{"formula": "MnRe3Ga4Si4", "sg": "I4mm", "xc": "HISS", "energy of mixing from ReGaSi and MnGaSi in the P4/nmm structure [meV/atom]": 3.545}